Calculated properties

With TASK on r2SCAN+rVV10 geometries, we obtain for a short-circuited Pd(001)/PbZr0.5Ti0.5O3(001)/Pd(001) capacitor with a tetragonal P4mm film (film of 17 cation planes with PbO ends, ordered alloy supercell, fcc Pd electrodes strained to match it, single polarization domain) (remark: the same calculation in r2SCAN+rVV10 missed its lab check; an interface reacted; includes any change in the interface's bonding) a change in the electron barrier on polarization switching (pointing away from the electrode minus toward it) of -0.25 eV.
With RPBE on rescaled rev-vdW-DF2 geometries, we obtain for the Mo(111) slab with a single In-for-Mo substitution at 5.2 Å depth (remark: the same calculation in rev-vdW-DF2 missed its lab check on pure metals) a substitution energy (In taken from gaseous InH3 minus 3/2 H2, Mo returned to solid Mo) of -0.15 eV.
Calculations on Hf(NH3)Cl2* → Hf(HCl)(NH2)Cl* on Hf/N-terminated HfN(100) with RPBE//rev-vdW-DF2 (remark: this method puts whole depositions too far uphill) yield a reaction energy (each species adsorbed separately) of 1.56 eV.
Calculations on the second intermediate in the aqueous cleavage of the Si-Sb bond of Si(OH)3-SbH2 (a cluster model of antimony-doped silicon) by OH⁻ (3 further explicit waters, etchant at 1 mol/L, associative path; at this point: with the bond broken and a new group on the center) with B3LYP-D4/C-PCM yield a Si-Sb distance (bond to the leaving group) of 4.353 Å.
Calculations on interstitial H in amorphous In-Ga oxide (In:Ga = 2:1) (180-atom sample no. 3) with r2SCAN + transition-state theory (remark: a learned potential made the glass; the activation energy is too high, to judge by measurements) yield a log10 of the defect's diffusivity in cm²/s (charge +1, at 100 °C) of -17.9, a log10 of the defect's diffusivity in cm²/s (charge +1, at 200 °C) of -14.4, a log10 of the defect's diffusivity in cm²/s (charge +1, at 300 °C) of -12.2 and a log10 of the defect's diffusivity in cm²/s (charge +1, at 400 °C) of -10.5.
Calculations on aqueous Si-Br hydrolysis on post-halogen-etch Si (Si(SiH3)3-Br cluster) with H3O⁺ as the acid (1 further explicit water, etchant at 1 mol/L, associative path) with ωB97M-V/C-PCM//B3LYP-D4 (remark: this method missed its lab check; rough, as its top isn't a saddle; with so few waters the barrier may be far off) yield a Gibbs energy barrier at 25 °C (largest rise from the reactants or any minimum reached first) of 120.3 kJ/mol and a log10 of the Eyring rate per bond in s⁻¹ (25 °C, 1 mol/L of etchant) of -8.3.
With r2SCAN on r2SCAN+rVV10 geometries, we obtain for the reaction Sn-O + H2 → Sn-H + H-O of one molecule with one Sn-O bond in amorphous ZnSnO3 (lowest found in a search over such bonds) (remark: barely checked against measurements; a learned potential made the glass; probably about 0.2 eV too low, to judge by coupled cluster on molecules; the search is unsure in glasses with a metal; reducing the cations instead may be far more favourable; the molecule may have easier ways to react; the attacked bond doesn't fully break; the energy may include a settling of the glass; a higher saddle may lie on the way) a transition-state energy (relative to the free gas and the empty glass) of 1.27 eV.
Calculations on the surface reaction Al(CH3CH(CH2)CH3)3* -> Al(CH3CH(CH2)CH3)2* + CH3CH(CH2)CH3* on NiAl(110) terminated by both Al and Ni, precovered with 6.1 Cl per nm² (supercell area of 1.64 nm²) with harmonic transition-state theory on RPBE//rev-vdW-DF2 (remark: the layer rearranges into a higher form than its reference, and a lower one may exist; an adsorbed state may be short-lived; it may split as it lands; the saddle has no imaginary mode on a rigid slab; the search may have missed a lower arrangement of the layer; the saddle is mainly another motion than the bond's breaking; may be too fast, as any rise to the separated fragments isn't counted; the reactant is unbound in this method, so this means little) yield a log10 of the forward rate constant in s⁻¹ (200 °C) of 4.0, a log10 of the forward rate constant in s⁻¹ (300 °C) of 5.4 and a log10 of the forward rate constant in s⁻¹ (400 °C) of 6.4.
With G0W0@ωB97X-D3(BJ)//ωB97X-D3(BJ), we obtain for gaseous ZnEt2(OMe2) (name: (dimethyl ether)diethylzinc) (remark: not checked against measurements) a binding energy of occupied level 14 (counted from the highest, with levels of like energy grouped) of 15.6 eV, a binding energy of occupied level 15 (counted from the highest, with levels of like energy grouped) of 15.6 eV, a binding energy of occupied level 16 (counted from the highest, with levels of like energy grouped) of 16.9 eV, a binding energy of occupied level 17 (counted from the highest, with levels of like energy grouped) of 17.0 eV, a binding energy of occupied level 18 (counted from the highest, with levels of like energy grouped) of 19.3 eV and a binding energy of occupied level 19 (counted from the highest, with levels of like energy grouped) of 19.5 eV.
With r²SCAN, we obtain for Mn on B's site in BN in F-43m (net spin 2 μB at charge +2 and 1 μB at charge +1) (remark: this method missed its lab check) a transition level above valence band (+2/+1) of 0.21 eV and a transition level below conduction band (+2/+1) of 4.78 eV.
Calculations on the reaction Si-C + HCl → Si-Cl + H-C of one molecule with one Si-C bond in a-SiCN:H with 21 at.% H (modeled as Si46N32C26H28) (at one 1.96 Å bond picked for a low transition state and as typical, with the attacked Si bonded to 2 N and 2 C, and the leaving C to 1 H and 3 Si at angles of 106°, 114° and 120° to the bond) with r2SCAN+rVV10 (remark: not checked against measurements; the glass is a bond-switching model; this glass's gap and easiest reactions may be those of defects) yield an energy of the molecule beside the bond before it reacts (relative to the free gas and the empty glass) of -0.57 eV.
With r2SCAN+rVV10, we obtain for the removal of one surface atom as CoO(g) on initially bare CoSi2(111), ending in a Si-Co-Si trilayer, after adsorbing 24.6 O per nm² (1.10 nm² cell) (remark: not checked against measurements; a rebuilt layer, which a real surface needn't reach; an upper bound; the slab may be too thin) a removal energy (at the easiest site found, with any ligands taken from the surface) of 8.22 eV.
With r2SCAN ΔSCF, we obtain for an O atom (neighbours Zn at 1.91 Å (which has 4 O), Zn at 1.93 Å (4 O), In at 2.02 Å (5 O)) in indium zinc oxide (amorphous, 1 In per 5 Zn) (quenched sample no. 6, free of defects) (remark: not checked against measurements; a learned potential made the glass) a core-level O 1s binding-energy shift (relative to its element's mean in the defect-free film) of -0.57 eV.
With PBEsol (partly with r2SCAN force constants) + T-matrix and Boltzmann transport, we obtain for substitutional Pd on the Zn site (Pd_Zn) in wurtzite OZn (1 × 10^20 defects per cm^3, each with charge +1 and 3 unpaired electrons, no phonon scattering by free carriers) (remark: the same calculation in r2SCAN missed its lab check on dopants that give free carriers; the defect's scattering is probably a little low; leaves out scattering by the defect's spin or reorientation; the longest shear waves are probably too slow) a mean phonon-defect scattering rate from the force-constant change alone (0.5 THz) of 0.032 ns⁻¹ and a mean phonon-defect scattering rate from the force-constant change alone (1 THz) of 0.51 ns⁻¹.
Calculations on a ferroelectric Pca2_1 ZrO2(001) film sandwiched between Nb(110) electrodes under short-circuit conditions (8-cation-layer film, bcc-Nb strained to the film lattice, abrupt monodomain model, polarization referenced to the cubic fluorite phase) with TASK on r2SCAN+rVV10 geometries (remark: not checked against measurements) yield an out-of-plane electric field in the film (negative if it opposes the polarization) of -1.6 MV/cm.
Calculations on *BH2N(C(CH3)(NCH3))(CH3) → *Me-amd + *BH2 over Rh(111) (Me-amd: N,N'-dimethylacetamidinate) with r2SCAN+rVV10//rev-vdW-DF2 (remark: the same calculation in rev-vdW-DF2 missed its lab check; a lower, chelated state may have been missed; the slab's lower magnetic state isn't used) yield an activation barrier from the adsorbed reactant of 0.86 eV.
With transition-state theory on HSE06-D3(BJ)//r2SCAN+rVV10 with a CCSD(T) cluster correction, we obtain for the etch step (*N)2(*NH)SiH + HF(g) → (*N)(*NH)SiHF + *NH (HF breaking the Si-N back bond (to *N)) on β-phase Si3N4(0001) with 6.0 Si-H and 6.0 NH per square nanometre (cell area 1.50 nm²) (remark: r2SCAN+rVV10 missed its lab check on barriers) a log10 of the rate of crossing the barrier in s⁻¹ (from the gas at 1 Torr, per free site, 25 °C) of -9.7, a log10 of the rate of crossing the barrier in s⁻¹ (from the gas at 1 Torr, per free site, 250 °C) of -4.7, a log10 of the rate of crossing the barrier in s⁻¹ (from the gas at 1 Torr, per free site, 600 °C) of -2.0, a log10 of the rate constant of crossing the barrier in s⁻¹ (from the adsorbed state, 25 °C) of -6.2, a log10 of the rate constant of crossing the barrier in s⁻¹ (from the adsorbed state, 250 °C) of 1.6 and a log10 of the rate constant of crossing the barrier in s⁻¹ (from the adsorbed state, 600 °C) of 5.6.
With rev-vdW-DF2, we obtain for the TS for P penetration into the Al/Sc-terminated Al3Sc(111) surface (phosphorus coverage 1.1 nm⁻², connecting the most favorable sites at most 2.15 Å and 2.15–4.3 Å beneath the surface) (remark: the saddle leads to a state with a displaced host atom) a height of P above the clean surface's top atoms of -3.75 Å, a distance from P to the nearest Al of 2.29 Å, a distance from P to the nearest Sc of 2.66 Å and a Bader charge of P of -2.39 e.
Calculations on the Te-Sb pair (Te_Si–Sb_Si) in diamond cubic Si in Fd-3m (lowest-energy configuration for each charge state) with HSE06 yield a change in formation energy at a hydrostatic volume change of -1.5% (charge +1, Fermi level at the valence band top) of 218 meV, a change in formation energy at a hydrostatic volume change of +1.5% (charge +1, Fermi level at the valence band top) of -214 meV, a change in formation energy at -2% biaxial strain in the (001) plane in the most favourable orientation (charge +1, Fermi level at the valence band top) of 436 meV, a change in formation energy at +2% biaxial strain in the (001) plane in the most favourable orientation (charge +1, Fermi level at the valence band top) of -213 meV, a change in formation energy at -1% strain under uniaxial stress along [110] in the most favourable orientation (charge +1, Fermi level at the valence band top) of 134 meV and a change in formation energy at +1% strain under uniaxial stress along [110] in the most favourable orientation (charge +1, Fermi level at the valence band top) of -71 meV.
Calculations on an N vacancy with added F near the interface of Si3N4 on the polar faces of GaN (5.1 Å into the amorphous Si3N4 from interface 1, the Ga face, (0001), of GaN against Si3N4) with HISS (remark: one site in one model; includes a wider rearrangement of the stack; not checked against measurements) yield a passivation reaction energy (negative if exothermic) exchanging atoms with F2 molecules (Fermi level at mid-gap of GaN) of -3.26 eV and a passivation reaction energy (negative if exothermic) from HF, releasing 1/2 H2 (Fermi level at mid-gap of GaN) of -0.22 eV.
Calculations on a Ga atom (bonded to 4 O at 1.81 to 1.90 Å) in amorphous indium gallium zinc oxide with an atomic ratio of In:Ga:Zn = 2:1:3 (quenched sample no. 5, free of defects) with r2SCAN with semicore states (remark: such values missed their lab check; a learned potential made the glass) yield a quadrupole coupling C_Q of ⁷¹Ga of 20.4 MHz.
With r2SCAN on HSE06 geometries, we obtain for In on P's site in zinc-blende InP in F-43m (charge +2, spin 1, about C3v symmetry, nucleus: In with 4 In at 2.85 to 3.34 Å, part of the defect and with the most spin) (remark: the ground state is unsure; the isotropic part lacks core polarization; in a test radical the isotropic part was over 25% off the all-electron value) an isotropic ¹¹⁵In hyperfine coupling a of -337 MHz and an axial ¹¹⁵In hyperfine coupling b (A∥ = a + 2b) of -82.2 MHz.
Calculations on the N-Al pair (N_C–Al_C) in C in Fd-3m (charge +1, spin 1/2, about Cs symmetry, nucleus: N with 3 C at 1.50 to 1.51 Å and 1 Al at 1.76 Å, part of the defect, 2.9 Å from the atom with the most spin) with r2SCAN on HSE06 geometries (remark: probably depends on the cell's size) yield a quadrupole coupling eQVzz/h of ¹⁴N of -5.49 MHz and a net spin on the atom (in its Voronoi cell) of 0.003 electrons.
With HSE06+D3(BJ), we obtain for an S vacancy with 2 H atoms added near the interface between amorphous SiO2 and monolayer MoS2 (distance to interface 1 = 1.5 Å, in 1L-MoS2) (remark: one site in one model; this method missed its lab check) an isotropic Mo-95 hyperfine coupling of the atom with the most spin (charge state -1) of 50.9 MHz.